Calculated properties

At the DFT-PBEsol level, a C atom occupying a N lattice site (site 1 of 2) in Hf₂N₃Y in C2/m (1-in-15 replacement) shows a ΔE_sub of 1.87 eV. At the optB88-vdW level, Ru substituting for Ti in gamma-TiAl in P4/mmm (1 in 16) (remark: doubtful: it includes the strain energy of another functional's geometry) shows a ΔE_sub of 0.07 eV. At the r²SCAN+D3(BJ)-ATM level, P substituting for Se (site 3 of 4) in AsSe2 in C2/m (1 in 24) shows a ΔE_sub of 0.65 eV. At the DFT-PBEsol level, V substituting for Ta in Ta2Ni3Zn in P63/mmc (1 in 12) shows a ΔE_sub of 0.39 eV.